DFT results

r2SCAN on HSE06 geometries gives the F–Sr complex (F_O–Sr_Hf) in ordered Hf0.5Zr0.5O2 (#7) (polar orthorhombic phase, Hf and Zr in alternate (001) planes, charge 0, spin 1/2, on the O site with 2 Hf and 1 Zr at a mean 2.11 Å, about C1 symmetry, nucleus: Zr with 7 O at 2.06 to 2.21 Å, 3.18 Å from the atom with the most spin) (remark: this charge is never the stable one; the defect's images may have set the spin's place; the isotropic part lacks core polarization; in a test radical the isotropic part was over 25% off the all-electron value) an anisotropic component (A∥ − A_iso)/2 of the ⁹¹Zr hyperfine tensor of 0.35 MHz.
HSE predicts that the N–N complex (N_O–N_O) in monoclinic zirconium dioxide (#14) (charge -1, spin 1/2, on the O site with 4 Zr at a mean 2.21 Å and the O site with 4 Zr at a mean 2.21 Å, about Ci symmetry, nucleus: Zr with 6 O at 2.05 to 2.30 Å and 1 N at 2.18 Å, 2.18 Å from the atom with the most spin, mean of 2 alike) (remark: this charge is never the stable one; the isotropic part lacks core polarization) has an anisotropic component (A∥ − A_iso)/2 of the ⁹¹Zr hyperfine tensor of -2.67 MHz.